DFT results

Crystal & Case & Method & Remark & Isotropic ¹⁷⁷Hf hyperfine coupling a [MHz] & Axial ¹⁷⁷Hf hyperfine coupling b (A∥ = a + 2b) [MHz] \\
\hline
m-HfO2 & La-on-Hf substitution complexed with Li at an interstitial site, charge +1, spin 1/2, about C1 symmetry, nucleus: Hf with 7 O at 2.01 to 2.21 Å, 2.21 Å from the atom with the most spin & HSE & the isotropic part lacks core polarization & -9.75 & -0.41 \\